Compound  Space group  System  Theory  Vacuum work function [eV]
niobium tungsten molybdenum sulfide (NbW<sub>2</sub>Mo<sub>2</sub>S<sub>10</sub>)  Cm, No. 8  isolated sheet, 2-layer slab  DFT-r2SCAN  5.97
Heusler ScPd<sub>2</sub>Sn(110)  -  11.5 Å thick film  r2SCAN+SOC  3.99
lanthanum diantimonide(100)  P4/nmm, No. 129  13.6 Å thick film  DFT-r2SCAN  3.14
Hf2ZrC2N  P-3m1  (10-10) surface, 11.3 Å film  DFT-r2SCAN  4.46